DFT results

Compound, Space group, Case, Functional, Result
Y5C, C2/m, -, DFT (LDA), DOS near EF (about ±0.4 eV) 1.161 states/eV per atom
Eu2PdPtGe6, Amm2, -, hybrid DFT (HSE06), DOS near EF (about ±0.4 eV) 0.289 states/eV per atom; spin polarization near the Fermi level 2.00 %; maximum site-projected spin moment 6.957 μB
ordered HfTa0.5Nb0.5Si0.75Ge0.25, C2, -, OFR2, DOS near EF (about ±0.4 eV) 0.485 states/eV per atom
SbTe2Se3, Pm, -, r2SCAN-L, DOS near EF (about ±0.4 eV) 0.450 states/eV per atom
In4Co4BiSb3, P-43m, uniaxial strain ε = -1% along [110], rVV10, DOS near EF (about ±0.4 eV) 0.757 states/eV per atom
CuSiTe3, R-3, -, optPBE-vdW, DOS near EF (about ±0.4 eV) 0.655 states/eV per atom
ZrTi3Te8, R-3m, -1% uniaxial strain along [1-100], rVV10, DOS near EF (about ±0.4 eV) 0.516 states/eV per atom; strain energy 0.413 meV atom⁻¹; uniaxial stress (tension positive) -0.590 GPa
Ca4LaY3Zn4, Cm, -, DFT (LDA), DOS near EF (about ±0.4 eV) 0.993 states/eV per atom
SiC, Ama2, -, rSCAN, DOS near EF (about ±0.4 eV) 0.153 states/eV per atom
TiMo3, Immm, -, hybrid DFT (HSE06), DOS near EF (about ±0.4 eV) 0.512 states/eV per atom
1T-platinum ditelluride, -, -, hybrid DFT (HSE06), DOS near EF (about ±0.4 eV) 0.309 states/eV per atom
ZrAu2Al, Immm, -, hybrid DFT (HSE06), DOS near EF (about ±0.4 eV) 0.263 states/eV per atom